Computed values

- V3Ni4Si4 (space group Immm, no. 71): PBEsol lattice constant a 3.604 Å, lattice constant b 6.248 Å, lattice constant c 11.75 Å
- YBiO4 (space group P2/c, no. 13), sulfur replacing oxygen (next to 1 Bi and 2 Y), 1 in every 16 substituted: r2SCAN lattice constant a 5.349 Å, lattice constant b 5.662 Å, lattice constant c 5.524 Å, mean distance from the doped site to its 3 nearest neighbours 2.548 Å, change in volume per atom 5.481 %